Boltzmann equation in the hybrid HSE06, with Ga's mass set to 27 gives orthorhombic GaY2Te (Cmcm, #63) (temperature: 300, mass of: Ga, mass: 27.0) (remark: without scattering by electrons; metallic, and in good metals electrons carry most of the heat; the lattice part leaves out scattering by electrons, so may be too high) a mean lattice thermal conductivity at 300 K by the Boltzmann equation in HSE06, with one element's mass changed of 8.16 W/(m K), a lattice thermal conductivity in its best direction at 300 K by the Boltzmann equation in HSE06, with one element's mass changed of 10.49 W/(m K), a lattice thermal conductivity in its worst direction at 300 K by the Boltzmann equation in HSE06, with one element's mass changed of 3.96 W/(m K), a ratio of the best direction's lattice thermal conductivity to the worst's at 300 K by the Boltzmann equation in HSE06, with one element's mass changed of 2.65, a mean lattice thermal conductivity with one isotope of each element at 300 K by the Boltzmann equation in HSE06, with one element's mass changed of 8.30 W/(m K) and a lattice thermal conductivity along a at 300 K by the Boltzmann equation in HSE06, with one element's mass changed of 10.49 W/(m K).
Meep, on r2SCAN gives monoclinic Ga2Ni4Pr3 (C2/m, #12) a contrast of the mask's dense lines of 94.1 % and a mask's difference in best focus between two pitches of 9.5 nm.
DFT (r2SCAN) predicts that the (111) surface of Hf2MoIr (Fm-3m) has a work function of 4.10 eV.
DFT (r2SCAN) predicts that hexagonal Ti4SiC2 (P6_3/mmc, #194) (spin-orbit: if heavy) has a resistivity at 300 K of a square wire 8 nm wide in r2SCAN, with any correction for spin-orbit coupling of 39.4 μΩ cm.